{"formula": "Sr2NiZnN (strontium nickel zinc nitride)", "sg": "No. 123", "xc": "PBEsol+DMFT", "maximum dynamically screened moment of a d shell in the paramagnetic state [μB]": 0.000, "largest instantaneous d-shell magnetic moment [μB]": 0.638, "mass enhancement factor": 1.004}